Simulation summary

trigonal MgHgS2 in P3m1
functional: r2SCAN
electronic contribution to the dielectric constant: 5.72
ionic dielectric constant ε_ion: 5.68
refractive index: 2.39
linear birefringence: 0.087
below-gap reflectance: 0.168
α_el: 14.2 Å³ per formula unit

monoclinic FeN2F2 in C2/m
functional: r2SCAN+rVV10 and HSE06
electronic contribution to the dielectric constant: 2.08
ionic dielectric constant ε_ion: 1.67
refractive index: 1.44
linear birefringence: 0.030
below-gap reflectance: 0.033
α_el: 4.46 Å³ per formula unit

PrLuO3 perovskite
functional: HSE06
electronic contribution to the dielectric constant: 4.06
refractive index: 2.02
linear birefringence: 0.061
below-gap reflectance: 0.113
α_el: 8.70 Å³ per formula unit

AgFeF4 in Pmna
functional: r2SCAN+U and HSE06
remark: has imaginary modes
electronic contribution to the dielectric constant: 2.76
refractive index: 1.66
linear birefringence: 0.073
below-gap reflectance: 0.062
α_el: 7.16 Å³ per formula unit
maximum polar-mode LO frequency ω_LO: 648 cm^-1

rhombohedral InCr(BO3)2 in R-3
functional: r2SCAN+U and HSE06
electronic contribution to the dielectric constant: 3.66
ionic dielectric constant ε_ion: 4.88
refractive index: 1.91
linear birefringence: 0.115
below-gap reflectance: 0.098
α_el: 10.7 Å³ per formula unit

orthorhombic Ba4In6O13 in Iba2
functional: HSE06
electronic contribution to the dielectric constant: 4.04
refractive index: 2.01
linear birefringence: 0.047
below-gap reflectance: 0.113
α_el: 43.6 Å³ per formula unit

orthorhombic Bi3CoO7 in Ama2
functional: HSE06
electronic contribution to the dielectric constant: 7.00
refractive index: 2.64
linear birefringence: 0.177
below-gap reflectance: 0.204
α_el: 23.1 Å³ per formula unit

tetragonal Ba2Sr2BiSbO in I4mm
functional: HSE06
electronic contribution to the dielectric constant: 7.77
refractive index: 2.79
linear birefringence: 0.188
below-gap reflectance: 0.223
α_el: 38.5 Å³ per formula unit

monoclinic EuPS3 in P21/c
functional: r2SCAN and HSE06
electronic contribution to the dielectric constant: 4.95
ionic dielectric constant ε_ion: 3.57
refractive index: 2.22
linear birefringence: 0.031
below-gap reflectance: 0.144
α_el: 15.8 Å³ per formula unit

orthorhombic TlTeF5 in Pnma
functional: HSE06
electronic contribution to the dielectric constant: 2.71
refractive index: 1.65
linear birefringence: 0.065
below-gap reflectance: 0.060
α_el: 10.1 Å³ per formula unit

orthorhombic Ge3Te2Se in Pmmn
functional: r2SCAN and r2SCAN+rVV10
remark: has imaginary modes
electronic contribution to the dielectric constant: 60.8
refractive index: 7.80
linear birefringence: 1.328
below-gap reflectance: 0.597
α_el: 34.4 Å³ per formula unit
maximum polar-mode LO frequency ω_LO: 179 cm^-1

triclinic ZnSc2VO6 in P1
functional: HSE06
electronic contribution to the dielectric constant: 4.54
refractive index: 2.13
linear birefringence: 0.105
below-gap reflectance: 0.130
α_el: 14.1 Å³ per formula unit